Relaxed structures from a DFT study of interstitial O near the interface of SiO2 on Si(001) (model 3)

They can include metastable forms and reference structures, such as a clean host or a free molecule. Learned potentials proposed many of the starting structures, and made any amorphous part.

A periodic cell (H6O70Si133, charge -2), relaxed in r2SCAN:
209
Lattice="10.8886 0 0 0 10.8886 0 0.5359 0.1607 30.0152" pbc="T T T"
O 8.302 2.741 0.232
O 2.794 8.243 0.179
Si 4.414 4.179 0.636
Si 1.636 7.157 0.609
Si 3.891 9.389 0.636
Si 1.25 1.31 0.671
Si 7.226 1.585 0.718
Si 7.443 7.431 0.736
Si 9.136 9.159 0.694
Si 9.419 3.814 0.795
Si 2.806 5.457 1.84
Si 8.299 5.557 1.937
Si 5.562 8.257 1.913
Si 2.767 0.067 1.987
Si 5.667 2.797 2.039
Si 0.064 8.256 1.964
Si 10.909 2.647 2.147
Si 8.285 10.885 2.069
Si 4.21 6.805 3.246
Si 4.202 1.417 3.309
Si 1.472 4.112 3.297
Si 6.971 4.19 3.381
Si 9.691 6.819 3.355
Si 1.42 9.596 3.363
Si 6.831 9.597 3.385
Si 9.613 1.297 3.499
Si 2.835 8.178 4.63
Si 5.51 0.064 4.742
Si 2.835 2.765 4.678
Si 8.277 2.763 4.746
Si 0.142 5.455 4.714
Si 5.54 5.493 4.704
Si 8.257 8.19 4.675
Si 0.111 10.876 4.819
Si 1.486 1.396 6.084
Si 6.896 1.41 6.093
Si 4.192 4.115 6.062
Si 9.668 4.094 6.087
Si 1.502 6.828 6.051
Si 6.912 6.84 6.069
Si 4.161 9.538 6.052
Si 9.604 9.511 6.105
Si 5.541 2.759 7.441
Si 2.841 5.468 7.437
Si 8.279 5.454 7.417
Si 5.539 8.197 7.427
Si 10.998 8.154 7.424
Si 2.82 10.897 7.431
Si 8.258 10.91 7.444
Si 11.009 2.73 7.459
Si 4.184 1.378 8.777
Si 9.632 1.365 8.819
Si 1.49 4.088 8.802
Si 6.927 4.098 8.799
Si 4.201 6.824 8.813
Si 9.651 6.789 8.786
Si 1.455 9.528 8.789
Si 6.89 9.554 8.804
Si 8.267 8.152 10.112
Si 2.852 2.725 10.163
Si 8.266 2.729 10.184
Si 11.004 5.424 10.153
Si 5.574 5.451 10.164
Si 2.818 8.183 10.166
Si 5.524 10.93 10.153
Si 10.994 10.873 10.167
Si 1.497 1.344 11.508
Si 6.86 1.39 11.546
Si 4.229 4.079 11.532
Si 9.657 4.078 11.54
Si 1.481 6.767 11.514
Si 6.944 6.803 11.523
Si 9.604 9.488 11.487
Si 4.17 9.577 11.518
Si 10.936 8.077 12.829
Si 5.559 8.203 12.807
Si 8.198 10.83 12.811
Si 11.037 2.691 12.855
Si 2.888 5.436 12.885
Si 8.298 5.437 12.916
Si 2.826 10.911 12.942
Si 5.541 2.76 12.988
Si 9.586 1.294 14.077
Si 1.41 9.421 14.128
Si 1.547 4.029 14.219
Si 4.267 6.865 14.201
Si 6.871 9.496 14.248
Si 6.951 4.139 14.348
Si 9.642 6.77 14.327
Si 4.181 1.384 14.381
Si 10.862 10.722 15.404
Si 8.357 2.649 15.539
Si 2.799 8.151 15.507
Si 11.079 5.355 15.577
Si 8.23 8.155 15.643
Si 5.745 5.734 15.659
Si 5.555 10.86 15.667
Si 3.021 2.943 15.762
O 1.036 0.835 16.148
Si 10.098 3.612 16.785
Si 7.235 1.106 16.916
Si 4.201 4.592 16.873
Si 1.771 6.531 16.866
Si 3.987 9.586 16.895
Si 9.376 9.712 16.908
O 2.311 2.58 17.249
Si 0.797 1.971 17.286
Si 6.891 7.093 17.268
O 2.991 5.578 17.403
O 8.323 10.87 17.42
H 3.07 10.532 17.59
O 4.98 3.965 18.149
H 9.71 4.012 18.147
O 6.689 1.941 18.194
O 1.046 7.181 18.158
O 9.968 8.946 18.223
Si 5.353 8.497 18.41
O 11.159 1.225 18.608
O 7.535 4.383 18.815
Si 6.279 3.347 18.889
O 9.542 6.384 18.898
Si 10.599 7.625 18.946
Si 7.976 5.936 19.119
O 5.944 9.789 19.23
O 4.758 7.451 19.521
Si 10.915 1.184 20.223
O 5.854 3.056 20.39
O 11.065 8.041 20.423
O 9.345 1.13 20.609
O 7.728 6.161 20.698
O 0.707 10.682 20.725
O 4.664 0.73 20.778
O 0.711 2.528 20.762
Si 5.661 10.349 20.754
O 3.288 2.915 20.991
Si 4.588 7.581 21.152
Si 4.737 2.278 21.279
O 7.065 10.845 21.302
Si 10.923 9.351 21.384
O 1.623 4.896 21.479
O 3.059 7.19 21.492
O 4.952 9.114 21.532
O 9.335 9.588 21.538
Si 1.844 3.28 21.636
Si 8.601 0.147 21.717
O 5.555 6.565 21.927
Si 7.033 5.948 22.177
Si 2.37 6.019 22.384
O 6.995 4.401 22.634
O 5.201 2.461 22.797
O 0.772 9.087 22.777
O 1.668 2.732 23.134
O 8.78 0.692 23.174
O 3.543 5.224 23.153
O 7.784 6.817 23.291
O 1.381 6.659 23.472
Si 6.275 3.334 23.678
H 2.068 3.177 23.889
Si 0.644 8.011 23.983
O 10.011 7.658 24.25
O 7.231 2.394 24.501
O 6.645 10.82 24.558
Si 8.108 0.906 24.698
O 5.41 4.288 24.687
Si 4.034 5.112 24.688
Si 8.546 7.16 24.69
O 9.473 1.858 25.233
O 1.335 8.591 25.3
O 2.826 4.251 25.359
O 4.172 6.557 25.356
O 8.736 5.752 25.517
O 7.804 8.233 25.578
O 5.474 8.867 25.677
Si 7.02 9.74 25.77
H 2.805 10.592 25.814
O 8.498 10.64 25.853
O 0.81 2.826 26.197
Si 4.637 7.743 26.392
Si 2.162 9.421 26.416
Si 10.176 2.328 26.541
Si 2.075 3.666 26.654
Si 8.974 5.208 27.012
O 3.266 8.392 27.031
O 9.417 3.663 27.145
O 3.116 2.699 27.421
O 6.68 10.099 27.428
O 5.289 4.241 27.465
O 1.682 4.902 27.625
O 5.402 6.915 27.603
O 1.129 9.945 27.568
O 10.172 6.103 27.713
O 10.369 1.222 27.756
O 5.394 1.542 27.761
O 7.618 5.418 27.877
Si 4.587 2.894 28.034
Si 6.035 5.536 28.12
Si 6.101 0.248 28.445
Si 0.57 5.6 28.548
Si 11 10.812 28.467
O 9.907 9.796 29.153
O 1.326 6.808 29.324
H 7.694 7.352 29.323
O 4.99 10.372 29.385
O 7.197 0.907 29.475
O 4.428 3.17 29.637
O 10.934 4.516 29.637
O 5.791 5.423 29.75
O 0.909 0.409 29.82
H 2.387 2.436 29.769

A periodic cell (H6O70Si133), relaxed in r2SCAN:
209
Lattice="10.8886 0 0 0 10.8886 0 0.5359 0.1607 30.0152" pbc="T T T"
O 2.819 8.19 0.169
O 8.325 2.71 0.267
Si 1.667 7.102 0.635
Si 3.935 9.313 0.647
Si 1.285 1.259 0.716
Si 4.379 4.095 0.663
Si 7.252 1.572 0.797
Si 7.453 7.369 0.78
Si 9.145 9.082 0.758
Si 9.444 3.762 0.875
Si 2.812 5.405 1.874
Si 2.835 0.033 1.984
Si 8.326 5.516 1.983
Si 0.093 8.205 1.989
Si 5.581 8.203 1.953
Si 5.672 2.768 2.075
Si 8.303 10.839 2.099
Si 0.051 2.588 2.195
Si 4.227 1.384 3.344
Si 1.483 4.077 3.335
Si 4.221 6.761 3.273
Si 6.98 4.167 3.409
Si 9.715 6.788 3.391
Si 1.456 9.57 3.359
Si 6.842 9.565 3.414
Si 9.627 1.252 3.534
Si 2.853 8.154 4.641
Si 2.857 2.739 4.703
Si 0.16 5.429 4.746
Si 5.557 5.472 4.73
Si 8.28 8.171 4.695
Si 5.535 0.04 4.771
Si 8.291 2.737 4.762
Si 0.145 10.844 4.83
Si 1.501 1.379 6.095
Si 6.914 1.397 6.113
Si 4.209 4.1 6.08
Si 9.676 4.076 6.102
Si 1.519 6.817 6.067
Si 6.928 6.83 6.081
Si 4.173 9.519 6.064
Si 9.628 9.496 6.117
Si 8.293 5.449 7.421
Si 2.862 5.464 7.447
Si 11.018 8.147 7.436
Si 5.558 8.19 7.434
Si 2.837 10.889 7.437
Si 0.137 2.721 7.465
Si 5.562 2.755 7.455
Si 8.285 10.905 7.452
Si 4.195 1.38 8.775
Si 9.649 1.369 8.827
Si 1.502 4.089 8.8
Si 6.94 4.11 8.805
Si 4.218 6.829 8.818
Si 9.662 6.789 8.784
Si 1.468 9.533 8.794
Si 6.906 9.557 8.8
Si 11.018 5.431 10.142
Si 8.285 8.162 10.104
Si 5.54 10.939 10.14
Si 2.868 2.734 10.157
Si 8.287 2.751 10.177
Si 5.591 5.467 10.17
Si 2.837 8.196 10.163
Si 11.016 10.888 10.172
Si 1.514 1.37 11.512
Si 6.868 1.419 11.513
Si 4.234 4.097 11.523
Si 9.676 4.099 11.537
Si 1.49 6.783 11.492
Si 6.96 6.832 11.519
Si 9.618 9.505 11.475
Si 4.181 9.603 11.509
Si 10.959 8.099 12.808
Si 5.576 8.243 12.794
Si 8.211 10.876 12.765
Si 11.061 2.727 12.858
Si 2.883 5.458 12.864
Si 8.322 5.471 12.902
Si 2.846 10.942 12.941
Si 5.553 2.778 12.963
Si 9.597 1.321 14.044
Si 1.423 9.448 14.11
Si 1.554 4.078 14.237
Si 4.256 6.9 14.15
Si 6.877 9.585 14.206
Si 6.968 4.158 14.302
Si 9.668 6.808 14.31
Si 4.194 1.432 14.378
Si 10.881 10.766 15.372
Si 8.381 2.688 15.499
Si 2.819 8.188 15.485
Si 11.091 5.411 15.609
Si 5.726 5.742 15.567
Si 8.274 8.271 15.551
Si 5.583 10.935 15.671
Si 3.042 2.99 15.769
O 1.066 0.905 16.073
Si 10.101 3.641 16.779
Si 7.27 1.195 16.919
Si 4.219 4.647 16.871
Si 1.803 6.597 16.877
Si 4.002 9.643 16.861
Si 9.395 9.792 16.894
Si 6.872 7.181 17.048
Si 0.818 2.002 17.24
O 2.329 2.612 17.256
O 3.019 5.637 17.416
O 8.346 10.946 17.432
H 3.082 10.565 17.585
H 9.651 3.982 18.142
O 6.79 2.081 18.206
O 5.021 4.062 18.162
O 1.12 7.293 18.181
O 9.973 9.01 18.214
Si 5.369 8.523 18.344
O 11.202 1.179 18.541
Si 8.003 6.126 18.8
O 9.617 6.402 18.772
Si 6.327 3.471 18.899
O 7.537 4.567 18.936
Si 10.622 7.684 18.904
O 6.011 9.789 19.195
O 4.719 7.509 19.467
Si 10.95 1.182 20.138
O 7.484 6.99 20.132
O 5.884 3.126 20.401
O 10.987 8.076 20.43
O 9.366 1.155 20.523
O 4.711 0.75 20.715
O 0.737 2.534 20.674
Si 5.694 10.355 20.687
O 0.709 10.7 20.736
O 3.312 2.912 21.036
Si 4.609 7.611 21.087
Si 4.776 2.29 21.227
O 8.137 6.282 21.264
O 7.066 10.871 21.338
O 1.648 4.911 21.397
Si 10.919 9.376 21.393
O 3.089 7.219 21.49
O 4.99 9.138 21.507
Si 8.613 0.236 21.639
Si 1.833 3.293 21.575
O 9.356 9.691 21.68
O 5.572 6.589 21.891
Si 2.368 6.03 22.317
Si 6.984 6.074 22.447
O 5.272 2.405 22.768
O 6.959 4.505 22.84
O 0.764 9.081 22.796
O 8.732 0.962 23.073
O 1.559 2.779 23.079
O 3.514 5.221 23.132
O 1.348 6.627 23.416
Si 6.169 3.377 23.702
O 7.423 6.946 23.738
H 1.935 3.243 23.835
Si 0.603 7.958 23.945
O 9.938 7.614 24.167
Si 8.112 1.141 24.546
O 7.172 2.456 24.565
Si 3.897 5.063 24.682
O 5.226 4.165 24.752
Si 8.564 7.172 24.862
O 7.268 10.694 24.949
O 2.648 4.247 25.323
O 4.123 6.514 25.342
O 1.231 8.477 25.331
O 9.344 1.396 25.561
O 8.775 5.752 25.62
H 2.724 10.489 25.717
O 5.523 8.763 25.765
O 8.084 8.341 25.886
Si 6.954 9.504 26.008
O 0.741 2.676 26.204
Si 4.577 7.621 26.435
Si 2.093 9.35 26.392
Si 2.014 3.563 26.641
Si 10.156 2.193 26.699
O 3.251 8.365 26.999
O 9.345 3.549 27.089
Si 8.977 5.131 27.096
O 3.13 2.616 27.318
O 5.294 4.149 27.463
O 6.943 10.191 27.477
O 1.64 4.762 27.646
O 5.397 6.82 27.591
O 1.113 9.914 27.556
O 5.367 1.441 27.762
O 10.178 5.986 27.795
O 10.371 1.141 27.917
O 7.602 5.332 27.91
Si 4.562 2.814 28.033
Si 6.017 5.433 28.158
Si 6.145 0.236 28.524
Si 0.598 5.506 28.623
Si 11.046 10.711 28.59
O 9.932 9.691 29.191
O 1.389 6.726 29.321
O 5.087 10.191 29.321
H 7.702 7.3 29.361
O 7.2 0.939 29.515
O 4.385 3.104 29.621
H 2.315 2.356 29.719
O 10.964 4.422 29.69
O 5.748 5.348 29.76
O 0.982 0.274 29.904

A periodic cell (H6O70Si133), relaxed in r2SCAN:
209
Lattice="10.8886 0 0 0 10.8886 0 0.5359 0.1607 30.0152" pbc="T T T"
O 2.799 8.206 0.138
O 8.304 2.719 0.242
Si 4.398 4.124 0.639
Si 1.642 7.116 0.593
Si 3.923 9.326 0.612
Si 1.283 1.301 0.724
Si 9.134 9.115 0.741
Si 7.236 1.574 0.769
Si 9.417 3.79 0.828
Si 7.446 7.39 0.763
Si 2.807 5.426 1.841
Si 5.567 8.221 1.934
Si 2.83 0.046 1.968
Si 8.314 5.533 1.97
Si 0.083 8.221 1.966
Si 5.671 2.785 2.061
Si 8.289 10.858 2.094
Si 10.92 2.634 2.172
Si 4.223 1.397 3.33
Si 1.48 4.1 3.318
Si 4.211 6.775 3.257
Si 1.451 9.58 3.344
Si 6.978 4.177 3.404
Si 9.708 6.803 3.377
Si 6.831 9.576 3.405
Si 9.62 1.28 3.516
Si 2.845 8.165 4.636
Si 2.847 2.75 4.691
Si 0.156 5.445 4.737
Si 5.547 5.482 4.721
Si 8.27 8.179 4.689
Si 5.526 0.051 4.766
Si 8.286 2.749 4.763
Si 0.137 10.859 4.812
Si 1.494 1.386 6.09
Si 6.908 1.403 6.114
Si 4.2 4.105 6.077
Si 9.675 4.086 6.102
Si 1.513 6.826 6.068
Si 6.92 6.835 6.082
Si 4.167 9.528 6.064
Si 9.623 9.507 6.11
Si 8.288 5.453 7.429
Si 5.55 8.195 7.439
Si 11.01 8.155 7.438
Si 2.828 10.895 7.441
Si 0.133 2.725 7.468
Si 5.553 2.758 7.457
Si 2.854 5.467 7.45
Si 8.279 10.908 7.455
Si 4.188 1.382 8.786
Si 9.645 1.369 8.833
Si 1.498 4.088 8.811
Si 6.935 4.105 8.814
Si 4.212 6.828 8.826
Si 9.657 6.793 8.796
Si 1.463 9.533 8.803
Si 6.902 9.558 8.812
Si 8.276 8.159 10.123
Si 2.863 2.734 10.176
Si 8.281 2.742 10.192
Si 11.014 5.429 10.158
Si 5.586 5.463 10.179
Si 2.829 8.193 10.177
Si 5.533 10.939 10.156
Si 11.007 10.883 10.184
Si 1.507 1.359 11.524
Si 6.865 1.409 11.541
Si 4.237 4.096 11.545
Si 1.488 6.777 11.517
Si 6.952 6.821 11.541
Si 9.612 9.499 11.498
Si 4.181 9.592 11.528
Si 9.667 4.095 11.554
Si 10.945 8.083 12.835
Si 5.567 8.225 12.826
Si 8.193 10.849 12.803
Si 11.049 2.713 12.87
Si 2.894 5.46 12.896
Si 8.312 5.46 12.932
Si 5.562 2.784 12.991
Si 2.841 10.927 12.954
Si 9.574 1.315 14.062
Si 1.422 9.425 14.127
Si 1.556 4.062 14.235
Si 4.267 6.894 14.218
Si 9.651 6.794 14.349
Si 6.878 9.532 14.261
Si 4.204 1.415 14.378
Si 6.963 4.17 14.363
Si 10.875 10.755 15.365
Si 8.379 2.681 15.544
Si 2.803 8.179 15.538
Si 11.093 5.388 15.609
Si 5.753 5.775 15.674
Si 8.258 8.216 15.656
Si 5.574 10.907 15.685
Si 3.06 2.983 15.751
O 1.08 0.927 15.984
Si 10.119 3.632 16.807
Si 7.263 1.155 16.93
Si 4.212 4.634 16.891
Si 1.779 6.564 16.908
Si 3.976 9.658 16.903
Si 9.412 9.777 16.923
Si 0.844 1.986 17.188
O 2.356 2.585 17.238
Si 6.875 7.182 17.267
O 2.999 5.607 17.446
O 8.343 10.915 17.458
H 3.053 10.602 17.592
O 6.734 1.999 18.226
O 4.99 4.003 18.179
H 9.734 3.986 18.186
O 1.058 7.207 18.222
O 9.988 9.001 18.252
O 0.348 1.086 18.443
Si 5.324 8.562 18.421
O 7.55 4.477 18.844
Si 6.317 3.418 18.882
O 9.524 6.426 18.907
Si 10.585 7.657 18.953
Si 7.945 6.043 19.109
O 5.925 9.813 19.311
O 4.715 7.504 19.524
Si 11.091 1.121 20.046
O 5.938 3.159 20.415
O 9.554 1.268 20.533
O 0.991 2.421 20.517
O 10.948 8.034 20.483
O 0.787 10.617 20.636
O 7.671 6.329 20.702
Si 5.813 10.561 20.736
O 4.702 0.842 20.777
O 7.215 0.327 21.111
O 3.403 3.106 21.1
Si 4.348 7.453 21.098
Si 4.82 2.386 21.277
O 2.859 6.868 21.266
Si 10.939 9.379 21.379
Si 8.729 0.376 21.6
Si 1.876 3.154 21.626
O 9.387 9.786 21.641
O 1.386 4.705 21.689
O 4.192 8.982 21.731
O 5.436 6.616 21.934
O 5.578 9.452 21.945
Si 6.96 6.125 22.153
Si 2.224 5.891 22.384
O 7.005 4.578 22.657
O 5.33 2.49 22.809
O 0.798 9.119 22.778
O 1.663 2.372 23.024
O 8.778 1.019 23.07
O 3.462 5.196 23.152
O 7.63 7.002 23.342
O 1.353 6.669 23.486
Si 6.265 3.519 23.643
H 1.919 2.799 23.847
Si 0.639 8.034 23.961
O 9.979 7.709 24.184
Si 8.117 1.224 24.522
O 7.284 2.614 24.51
O 5.363 4.363 24.689
Si 3.929 5.096 24.682
Si 8.537 7.225 24.667
O 7.185 10.827 24.904
O 2.769 4.18 25.35
O 4.046 6.565 25.333
O 1.27 8.596 25.32
O 8.677 5.824 25.493
O 9.343 1.395 25.562
O 7.952 8.387 25.643
O 5.431 8.838 25.719
H 2.781 10.576 25.79
Si 6.875 9.574 25.9
O 0.756 2.693 26.155
Si 4.532 7.669 26.416
Si 2.11 9.435 26.42
Si 2.03 3.565 26.64
Si 10.158 2.241 26.662
O 9.347 3.62 26.962
Si 8.945 5.197 26.966
O 3.227 8.407 27.035
O 3.092 2.604 27.384
O 5.252 4.164 27.429
O 6.926 10.197 27.404
O 5.384 6.848 27.539
O 1.613 4.789 27.597
O 1.098 9.992 27.558
O 5.37 1.455 27.735
O 10.163 6.039 27.663
O 7.581 5.358 27.814
O 10.367 1.23 27.918
Si 4.556 2.819 28.03
Si 6 5.454 28.099
Si 6.147 0.234 28.481
Si 0.55 5.545 28.546
Si 11.027 10.787 28.588
O 9.914 9.76 29.181
O 1.346 6.746 29.281
H 7.7 7.305 29.345
O 5.09 10.19 29.284
O 7.202 0.927 29.483
O 4.425 3.104 29.62
O 10.875 4.471 29.604
H 2.334 2.405 29.744
O 5.756 5.364 29.707
O 0.963 0.336 29.905

A periodic cell (H6O70Si133), relaxed in r2SCAN:
209
Lattice="10.8886 0 0 0 10.8886 0 0.5359 0.1607 30.0152" pbc="T T T"
O 2.824 8.217 0.184
O 8.34 2.741 0.269
Si 1.675 7.129 0.65
Si 1.299 1.286 0.727
Si 4.392 4.143 0.69
Si 9.155 9.126 0.738
Si 3.931 9.347 0.666
Si 7.254 1.625 0.821
Si 7.467 7.401 0.765
Si 9.472 3.787 0.864
Si 2.817 5.436 1.893
Si 5.591 8.225 1.946
Si 2.832 0.053 2.008
Si 8.343 5.543 1.967
Si 0.094 8.236 1.986
Si 5.679 2.81 2.101
Si 8.306 10.866 2.096
Si 0.056 2.607 2.202
Si 1.491 4.09 3.341
Si 4.234 6.786 3.279
Si 4.236 1.403 3.353
Si 7.002 4.199 3.416
Si 9.722 6.809 3.385
Si 1.456 9.585 3.372
Si 6.852 9.58 3.41
Si 9.631 1.269 3.537
Si 2.856 8.166 4.647
Si 2.86 2.749 4.709
Si 0.161 5.44 4.742
Si 5.567 5.491 4.736
Si 8.282 8.18 4.694
Si 5.539 0.047 4.771
Si 8.295 2.75 4.766
Si 0.143 10.855 4.837
Si 1.506 1.384 6.099
Si 6.918 1.4 6.112
Si 4.216 4.106 6.079
Si 9.683 4.083 6.104
Si 1.522 6.819 6.066
Si 6.934 6.84 6.088
Si 4.179 9.527 6.067
Si 9.629 9.498 6.118
Si 8.295 5.447 7.425
Si 2.861 5.46 7.445
Si 11.016 8.142 7.434
Si 5.558 8.192 7.438
Si 2.838 10.888 7.44
Si 0.139 2.72 7.466
Si 5.56 2.75 7.452
Si 8.283 10.901 7.451
Si 4.197 1.374 8.779
Si 9.65 1.359 8.821
Si 1.505 4.081 8.801
Si 6.941 4.094 8.799
Si 4.218 6.82 8.813
Si 9.663 6.783 8.788
Si 1.469 9.522 8.788
Si 6.908 9.552 8.805
Si 11.015 5.416 10.143
Si 8.28 8.148 10.11
Si 5.539 10.928 10.145
Si 2.864 2.721 10.161
Si 8.282 2.728 10.172
Si 5.588 5.447 10.157
Si 2.831 8.179 10.156
Si 11.01 10.869 10.162
Si 1.504 1.344 11.502
Si 6.874 1.394 11.524
Si 4.241 4.08 11.52
Si 9.666 4.075 11.527
Si 1.49 6.763 11.49
Si 6.952 6.8 11.512
Si 9.619 9.489 11.477
Si 4.178 9.579 11.499
Si 11.038 2.691 12.843
Si 10.951 8.071 12.805
Si 5.559 8.201 12.78
Si 8.212 10.842 12.785
Si 2.887 5.437 12.858
Si 8.308 5.433 12.897
Si 2.835 10.908 12.924
Si 5.558 2.76 12.963
Si 9.584 1.304 14.069
Si 1.418 9.417 14.104
Si 1.546 4.038 14.194
Si 4.246 6.878 14.166
Si 6.875 9.508 14.195
Si 4.193 1.391 14.343
Si 6.96 4.138 14.325
Si 9.655 6.768 14.295
Si 10.873 10.724 15.366
Si 8.361 2.661 15.541
Si 2.798 8.161 15.503
Si 11.09 5.368 15.56
Si 5.722 5.735 15.59
Si 8.248 8.182 15.571
Si 5.567 10.865 15.618
Si 3.034 2.951 15.709
O 1.074 0.819 16.1
Si 10.13 3.61 16.76
Si 4.187 4.605 16.821
Si 7.235 1.091 16.88
Si 1.771 6.541 16.862
Si 3.999 9.617 16.863
Si 9.384 9.721 16.865
Si 6.867 7.123 17.136
Si 0.834 1.972 17.213
O 2.346 2.575 17.208
O 2.992 5.585 17.395
O 8.329 10.868 17.401
H 3.102 10.561 17.586
O 4.955 3.94 18.092
O 6.639 1.871 18.184
H 9.83 3.985 18.154
O 1.05 7.173 18.178
O 9.961 8.95 18.192
Si 5.379 8.527 18.356
O 11.206 1.223 18.549
O 7.563 4.323 18.545
Si 6.286 3.336 18.767
Si 7.947 5.893 18.847
O 9.514 6.379 18.839
Si 10.571 7.621 18.903
O 6.024 9.795 19.206
O 4.747 7.523 19.501
Si 10.943 1.206 20.139
O 5.916 3.16 20.322
O 7.49 6.042 20.39
O 10.969 8.046 20.412
O 9.352 1.188 20.512
O 4.695 0.823 20.656
O 0.736 2.54 20.719
Si 5.664 10.418 20.668
O 0.68 10.697 20.691
O 3.321 3.013 20.944
Si 4.559 7.691 21.11
Si 4.774 2.366 21.156
Si 10.882 9.372 21.34
O 7.032 10.93 21.34
O 1.615 4.94 21.46
O 3.044 7.265 21.487
O 4.899 9.236 21.487
Si 8.596 0.241 21.607
Si 1.857 3.322 21.572
O 9.31 9.682 21.573
Si 6.995 6.017 21.912
O 5.553 6.727 21.942
Si 2.353 6.077 22.347
O 6.957 4.57 22.632
O 8.162 6.953 22.626
O 5.249 2.506 22.701
O 0.722 9.123 22.749
O 8.78 0.902 23.063
O 1.689 2.761 23.076
O 3.53 5.295 23.139
O 1.36 6.702 23.456
Si 6.211 3.474 23.577
H 2.092 3.223 23.818
O 7.545 7.427 23.876
Si 0.728 8.093 23.982
O 7.232 2.534 24.402
Si 8.137 1.195 24.506
O 10.128 7.806 24.5
O 5.344 4.287 24.675
Si 3.974 5.132 24.675
O 7.283 10.782 24.995
Si 8.706 7.371 25.055
O 1.558 8.727 25.196
O 2.767 4.255 25.326
O 4.156 6.57 25.373
O 9.359 1.487 25.521
O 8.783 5.872 25.669
O 5.588 8.808 25.776
H 2.94 10.695 25.969
O 0.77 2.738 26.145
O 8.152 8.474 26.104
Si 6.978 9.602 26.07
Si 2.248 9.492 26.441
Si 4.636 7.676 26.456
Si 2.029 3.629 26.616
Si 10.191 2.254 26.66
O 9.394 3.615 27.066
Si 8.984 5.182 27.12
O 3.338 8.438 27.059
O 3.081 2.68 27.384
O 5.244 4.217 27.467
O 1.129 9.936 27.534
O 6.914 10.293 27.526
O 1.601 4.857 27.563
O 5.456 6.874 27.609
O 5.331 1.512 27.775
O 10.41 1.187 27.866
O 7.598 5.305 27.925
O 10.149 6.048 27.864
Si 4.53 2.881 28.06
Si 6.02 5.467 28.173
Si 6.102 0.321 28.563
Si 0.601 5.543 28.624
Si 11.072 10.758 28.561
O 9.951 9.752 29.176
O 1.411 6.742 29.334
H 7.71 7.328 29.348
O 5.05 10.266 29.35
O 7.156 1.023 29.549
O 4.394 3.156 29.651
O 11.007 4.42 29.674
H 2.354 2.406 29.767
O 5.756 5.389 29.776
O 1.013 0.324 29.871
